| Compound | Symmetry | Method | Lowest optical-branch frequency at the BZ center (negative for an imaginary mode) [1/cm] |
|---|---|---|---|
| MnFeB$_2$ | Pmc2$_1$ | MACE-MPA-0 (machine-learned potential) | 155.9 |
| HfSnS$_4$ | Imma | PET-OMAD-S (machine-learned potential) | 42.31 |
| In$_2$Ga$_2$As$_3$Sb | Cm | GGA-PBEsol | 33.87 |
| CdHgZnTe3 | Imm2 | GGA-PBE | 25.19 |
| MoSiC$_2$ | R3m | PET-OMAD-S (machine-learned potential) | 147.1 |
| Co$_2$Ag | I4/mmm | PET-OMat-S (machine-learned potential) | 110.2 |
| Al$_6$P$_3$As$_2$Sb | C2 | SevenNet-0 (machine-learned potential) | 93.13 |
| InGaSSe | Cm | PET-OMAD-S+D3(BJ) (machine-learned potential) | 45.28 |
| ZrWC$_2$ | P$\bar{6}$m2 | GGA-PBEsol | 140.0 |
| HgZnSSe | R3m | Stillinger-Weber (force field) | 68.92 |
| PdNiAu$_2$ | P4/mmm | EAM (force field) | 68.77 |
| SnGeS$_2$Se$_2$ | Pm | PET-OMat-S+D3(BJ) (machine-learned potential) | 72.46 |
| In$_2$GaSe$_2$S | Cm | SevenNet-l3i5+D3(BJ) (machine-learned potential) | 32.54 |
| NiZnAl$_2$ | P2$_1$/m | MACE-MPA-0 (machine-learned potential) | 88.30 |
| GaAlNP | P3m1 | DFT-LDA | 63.73 |
| Hf$_4$NbC$_5$ | I4/mmm | PET-OMat-S (machine-learned potential) | 90.64 |
| SnGe$_2$SeTe$_2$ | Cm | PET-OMat-S (machine-learned potential) | 49.99 |
| InGaNAs | P3m1 | PET-OMat-S (machine-learned potential) | 71.22 |
| KYAl8 | C2/m | DFT-LDA | 87.31 |
| Ga$_3$PAsSb | P3m1 | DFT-LDA | 47.30 |
| Sn$_3$ZnO$_4$ | Pmm2 | PBE+D3(BJ) | 59.10 |
| ordered Cd$_{0.2}$Hg$_{0.8}$Te | I$\bar{4}$m2 | GGA-PBE | 19.20 |
| Ba2Mg | I4/mcm | MACE-MPA-0 (machine-learned potential) | -35.41 |
| VTaC$_2$ | P4/mmm | SevenNet-0 (machine-learned potential) | 125.8 |